{"formula": "low-density amorphous InGaZnO4 (5.24 g/cm³)", "case": "O atom (neighbours Ga at 1.82 Å (which has 4 O), Zn at 2.03 Å (3 O), In at 2.12 Å (5 O); 3.04 Å from the defect) at an O vacancy (charge +1; the missing O was bonded to 1 Ga and 2 Zn; nearest metals Ga at 1.5 Å, Zn at 1.8 Å, Zn at 2.1 Å, Zn at 3.4 Å and Ga at 3.6 Å)", "xc": "HSE06 on r2SCAN geometries", "remark": "not checked against measurements; a learned potential made the glass; this form is never the stable one in HSE06", "¹⁷O Fermi contact term [MHz]": -84.0, "principal ¹⁷O hyperfine coupling constant of smallest magnitude [MHz]": -72.0, "¹⁷O HFC tensor principal value of intermediate magnitude [MHz]": -72.0, "principal ¹⁷O hyperfine coupling constant of largest magnitude [MHz]": -106}
{"formula": "alpha-quartz SiO2", "case": "pair made of a Sn dopant on a Si site and the O vacancy (Sn_Si–V_O), net spin 0 μB at charge +2 and 1 μB at charge +1", "xc": "HISS", "remark": "it has rearranged away from the named sites; one charge is never the lowest (negative U); an unsure charge correction; the carrier changes its orbital on the way; one vibration describes it poorly; such barriers missed their lab check, and real ones can be far lower", "classical hole trapping barrier from configuration-coordinate potential energy curves, defect charge +1 before capture [eV]": 0.10, "Marcus barrier height for hole trapping at the defect with charge +1 [eV]": 0.00}